Simulation summary

When the point defect Niᵢ in InP (charge state +1, 1 unpaired electron) is calculated with r²SCAN, the distance from Ni to P (the nearest P) is 2.26 Å, the stretching force constant between Ni and P (the nearest P) is 3.7 eV/Å², the distance from Ni to P (the 2nd to 3rd nearest P) is 2.37 Å, the stretching force constant between Ni and P (the 2nd to 3rd nearest P) is 2.4 eV/Å², the distance from Ni to In (the 2 nearest In) is 2.70 Å and the stretching force constant between Ni and In (the 2 nearest In) is 2.4 eV/Å².